Hf$_3$Si in Pm$\bar{3}$n; r²SCAN; magnetic moment per atom 0.00 μ_B/atom
Bi3Rh3O11 in Pn-3, gap: HSE06, wavelength: 248, period: 100, width: 30, height: 150; Meep, on r2SCAN; wire-grid extinction ratio (ER) at λ = 248 nm 50.1 dB; wire-grid polarizer transmittance at 248 nm 40 %
calcium peroxide in Pa$\bar{3}$; r²SCAN; bulk elastic modulus 101 GPa
As$_2$Sc$_3$Se in Immm; r2SCAN, from the Fermi surface; average Drude plasma frequency 3.99 eV
Ga$_4$Te$_{11}$Zn$_9$ in Pm, (310) slab; r²SCAN; surface energy per unit area 0.35 J m-2
AlInTe$_4$Tl$_2$ in P4/nbm, temperature: 600, bands: hse06, carriers: electrons, doping: 19; strained cells' levels (r2SCAN, without spin-orbit coupling); deformation potential Ξ of the conduction band 2.2 eV
BaGaLiMgS$_4$ in I$\bar{4}$; TASK; TASK-calculated energy separation between the lowest direct gap and the fundamental gap 0.15 eV
CN$_4$Si$_2$ in Aea2; PBE0; V/N 13.2 Å3/atom
mercury telluride in P4$_2$/mnm, start: r²SCAN; G0W0's levels and their symmetry (from r2SCAN, with HSE06's spin-orbit coupling); G0W0 class margin 0.07 eV; E$_{inv}$ (G0W0, negative for inverted bands) -0.44 eV
CeN$_2$OTh in P3m1; HSE; calculated band gap 2.25 eV
LiSbSeTe in R3m; r²SCAN; V/N 26.1 Å3/atom
BaCuGe in P63/mmc, (11-24) surface; GGA-PBEsol; surface energy per unit area 0.76 J m-2
Ag$_2$Ca in Imma; GGA-PBEsol; magnetic moment per atom 0.00 μ_B/atom
BaCs$_2$F$_6$Pb in P2$_1$/c; r2SCAN+rVV10; ΔH$_f$ -3.18 eV/atom
vanadium dioxyfluoride in P6$_3$/m, start: r²SCAN; G₀W₀@r2SCAN; minimum direct G0W0 band gap (r2SCAN starting point) 5.26 eV; energy difference between the lowest direct and fundamental quasiparticle gaps (G₀W₀, r²SCAN starting point) 0.20 eV
Y3ONS2 in C2/m; r²SCAN; magnetic moment per atom 0.00 μ_B/atom